Compound, Space group, Method, States at the Fermi level [per eV per atom]
TaNb3Zn8, "P3m1, No. 156", r²SCAN, 0.37
NiCmO3, "Pnma, No. 62", r2SCAN+U, 0.25
Rb4NaNi3F12, "Im-3m, No. 229", r2SCAN+U, 0.23
YMg9Zn2, "I41/amd, No. 141", r²SCAN, 0.39
W6Ni6C, Fd-3m, r²SCAN, 0.83
CuFeSe4, P21/c, r²SCAN, 0.48
Tl2GaCrO6, "C2/m, No. 12", r²SCAN, 0.024
LaHf4Se8, "R-3m, No. 166", r2SCAN+rVV10, 0.31
YNi4Pt8, "I4/mmm, No. 139", r²SCAN, 0.91
Y6AsTe2Se3, C2/m, r2SCAN+rVV10, 0.38
CaInP, P4/nmm, r2SCAN+rVV10, 0.25
Ca2Ni3IrSn4, "P-4m2, No. 115", r²SCAN, 0.45